Simulation summary

wurtzite-derived Mg$_2$SbN$_3$ was studied in r2SCAN+rVV10, where its formation enthalpy equals -0.6 eV per atom. fluorite EuF$_2$ was studied in hybrid DFT (HSE06), where its formation enthalpy equals -4.0 eV per atom. Experiment gives it a formation enthalpy of -1188 kJ/mol. Within DFT (r2SCAN), Ag$_2$AlBSe$_4$ (I-4) is found to have a formation enthalpy of -0.4 eV per atom. Ag$_8$In$_8$AsTe$_7$S$_7$At (P1) was studied in HSEsol, where its formation enthalpy equals -0.4 eV per atom.